First-principles data

Crystal  System  Method  Remark  Result
Ag_2/m-HfO2(-111) with 2.3 terminal OH/nm² and 2.3 bridging OH/nm²  minimum-energy configuration found, non-reacted with the surface  PBEsol  the same calculation in r2SCAN+rVV10 missed its lab check  binding energy per atom against isolated adatoms (positive if bound) 1.01 eV; energy to detach one atom as an isolated adatom 2.01 eV; energy per atom relative to the bulk metal 1.43 eV; binding energy per atom against free atoms (positive if bound) 1.65 eV
Bi_6 cluster on a 1T-SnS2 monolayer  minimum-energy configuration found, non-reacted with the surface  PBEsol  the same calculation in r2SCAN+rVV10 missed its lab check; the intact adatom is only metastable  binding energy per atom against isolated adatoms (positive if bound) 1.12 eV; energy to detach one atom as an isolated adatom 1.05 eV
a 5-atom Mo cluster on bare monoclinic WO3(001)  lowest form found, unreacted with the surface  rev-vdW-DF2  the same calculation in r2SCAN+rVV10 missed its lab check; an atom lies within the surface; includes the cost of raising sunken adatoms to the surface; rests on an intact structure that is metastable against reacting with the surface  binding energy per atom against isolated adatoms (positive if bound) -0.14 eV
cluster of 6 Sb atoms on the bare MgO(100) surface  minimum-energy configuration found, non-reacted with the surface  r2SCAN+rVV10  this method missed its lab check  binding energy per atom against isolated adatoms (positive if bound) 1.71 eV; energy to detach one atom as an isolated adatom 2.18 eV; binding energy per atom against free atoms (positive if bound) 2.39 eV; energy to split into adsorbed clusters of 4 and 2 atoms 1.01 eV; energy to split into adsorbed clusters of 3 and 3 atoms 1.53 eV
monolayer MoSe2 with an adsorbed Mn_2 cluster  minimum-energy configuration found, non-reacted with the surface  rev-vdW-DF2  the same calculation in r2SCAN+rVV10 missed its lab check; rests on an intact structure that is metastable against reacting with the surface  binding energy per atom against isolated adatoms (positive if bound) 0.40 eV; energy to detach one atom as an isolated adatom 0.79 eV; binding energy per atom against free atoms (positive if bound) 1.13 eV
Fe_3 on Si(111) terminated with 1 ML CH3, counted as one CH3 per top Si atom  minimum-energy configuration found, non-reacted with the surface  r2SCAN+rVV10  this method missed its lab check; may include a change of the surface itself; an atom lies within the surface; the lowest form lies wholly beneath the top layer; the flat form isn't level  binding energy per atom against isolated adatoms (positive if bound) 0.15 eV; energy to detach one atom as an isolated adatom 0.24 eV
3-atom Cu cluster on bare NiSi(010), in the setting Pnma, whose b is the shortest axis  putative global minimum, including any reaction with the surface  RPBE  the same calculation in r2SCAN+rVV10 missed its lab check; may include a change of the surface itself; it reacts with the surface, and a lower structure may well be missing; the thin slab distorts; the surface is metastable, as it has a lower form  binding energy per atom against isolated adatoms (positive if bound) -0.09 eV
a 2-atom Sb cluster on bare GaAs(110)  lowest form found, unreacted with the surface  HSE06+D3(BJ)//r2SCAN+rVV10  the same calculation in r2SCAN+rVV10 missed its lab check  binding energy per atom against isolated adatoms (positive if bound) 0.46 eV; energy to detach one atom as an isolated adatom 0.91 eV; binding energy per atom against free atoms (positive if bound) 2.53 eV